First-principles data

r²SCAN+rVV10 gives the reaction Ga-O + HBr → Ga-Br + H-O of one molecule with one Ga-O bond in Ga2O3 in the amorphous state (at one 2.01 Å bond picked as typical, with the attacked Ga bonded to 6 O, and the leaving O to 3 Ga at angles of 107° and 131° to the bond, in the product) (remark: a learned potential made the glass; other bonds change too; the molecule falls apart with no barrier) a QTAIM charge of the attacked Ga center of 1.91 e, a net atomic charge of the leaving O from Bader analysis of -1.28 e, a QTAIM charge of the molecule's Br atom of -0.53 e and a Bader charge on the transferred H atom of 0.60 e.